DFT results

ordered Cd₀.₅Zn₀.₅S₀.₇₅Se₀.₂₅ (Cmm2, No. 35)
functional: MACE-MPA-0 (machine-learned potential)
bulk modulus: 56 GPa

ordered In₀.₂₅Al₀.₇₅P₀.₅Sb₀.₅ (Cm, No. 8), +2% (001) biaxial strain
functional: evGW@r2SCAN
calculated smallest direct gap: 1.902 eV

Li₃Na₃Po₂Te (Imm2, No. 44)
functional: HISS+SOC
calculated band gap: 2.12 eV

As₂F₂O₆Se (P3̄, No. 147)
functional: LDA
hole mass (harmonic mean over directions): 2.751 m_e

stannite-type CdCu₂GeTe₄, uniaxial [001] strain of +1.6%
functional: PET-OMat-S+D3(BJ) (machine-learned potential)
lowest optical phonon at the zone centre (negative if imaginary): 31.99 cm⁻¹

AlCuIrPt (F4̄3m, No. 216)
functional: WC
formation energy: -0.51 eV per atom

MgSe₃Zn₂ (P4̄m2, No. 115)
functional: r2SCAN+D3(BJ)
volume: 23.5 Å³ per atom

ordered MgYCuAs₁.₅P₀.₅ (Cm, No. 8)
functional: r2SCAN+D3(BJ)-ATM
volume: 19.8 Å³ per atom

Heusler GaRu₂V
functional: rSCAN
volume: 13.4 Å³ per atom

ordered Cd₀.₆Hg₀.₄Se (R3m, No. 160), +0.5% (101̄0) biaxial strain
functional: HSE06
calculated smallest direct gap: 0.641 eV

TiWC (I41md)
functional: r2SCAN+SOC
density of states within about 0.4 eV of the Fermi level: 0.388 states/eV per atom

ordered TlO₃Br₀.₅Cl₀.₅ (R3m, No. 160)
functional: LDA
mean electronic relative permittivity: 3.641
long-wavelength refractive index (mean over directions): 1.908
birefringence (extraordinary less ordinary index): -0.172